Simulation summary

GGA-PBE predicts that a sheet of Bi2TaNbSe8 (remark: doubtful: it includes the strain energy of another functional's geometry) has a formation energy of -0.48 eV atom⁻¹. LDA predicts that CSi3 (P21/m, No. 11) has a formation energy of 0.67 eV atom⁻¹.